Simulation summary

With DFT (r2SCAN), we obtain for the C vacancy at the 90° Shockley partial dislocation in cubic C (space group Fd-3m) (Burgers vector 1/6⟨112⟩, line along ⟨110⟩, glide plane (111), core structure: glide set, with the double-period reconstruction, one defect per 10.1 Å of line) (remark: not checked against measurements) a 0/-1 charge-state transition energy at the dislocation core, referenced to the bulk valence band edge of 2.30 eV, a -1/-2 charge-state transition energy at the dislocation core, referenced to the bulk valence band edge of 3.49 eV, a bulk defect level (+1/0) above Ev of 0.39 eV, a bulk defect level (0/-1) above Ev of 1.81 eV and a bulk defect level (-1/-2) above Ev of 4.19 eV. Calculations on Mn on In's site at the In core of the 90° Shockley partial in InP (space group F-43m) (Burgers vector 1/6⟨112⟩, line along ⟨110⟩, glide plane (111), core structure: glide set, with the double-period reconstruction, one defect per 16.7 Å of line) with DFT (r2SCAN) (remark: not checked against measurements; includes the potential of a charged line, which depends on the cell) yield a +1/0 charge-state transition energy at the dislocation core, referenced to the bulk valence band edge of 0.84 eV.